First-principles data

We ran r²SCAN on La₂Mg₃Zn₂ (space group C2/m, monoclinic) and found that its C46 is -6.0 GPa.

We ran r²SCAN+rVV10 on C₉H₁₀O₄ (space group P1̄, triclinic) and found that its C24 is -2.1 GPa, its C25 is 0.5 GPa, its C26 is 3.1 GPa, its C34 is -0.7 GPa, its C35 is 2.4 GPa and its C36 is -2.3 GPa.